Computed values

PBEsol predicts that BaCaTi2O6 (Fm-3m) has a computed VBM–CBM gap of 1.79 eV.